Calculated properties

| compound | system | functional | remark | result |
|---|---|---|---|---|
| a-InGaZnO4 | reaction In-O + H2O → In-OH + H-O of one molecule with one In-O bond, at one 2.19 Å bond picked as typical, with the attacked In bonded to 6 O, and the leaving O to 4 In at angles of 108°, 112° and 139° to the bond, at the transition state | r2SCAN+rVV10 | a learned potential made the glass; the attacked bond doesn't fully break | imaginary normal-mode frequency with the remainder of the glass matrix immobilized 260 1/cm; d(In–O) between the attacked and leaving atoms 2.62 Å; distance of the molecule's oxygen atom from the attacked indium atom 2.22 Å; r(O_mol···H_transferred) 1.18 Å; separation between the departing oxygen and the hydrogen being transferred 1.18 Å |
| complex of GaHF2 with AlH2F formed when GaF3 and AlH3 exchange ligands in the gas phase | total electron spin 0 | ωB97X-D3(BJ) | - | distance between the Ga and F atoms whose bond is broken in the reaction 3.67 Å; Ga–F Mayer BO (bond cleaved in the reaction) 0.00; distance between the Al and H atoms whose bond is broken in the reaction 3.81 Å; Al–H Mayer BO (bond cleaved in the reaction) 0.00; Ga–H separation for the bond created by the reaction 1.54 Å; bond order (Mayer) of the Ga–H bond formed on going from reactants to products 0.97 |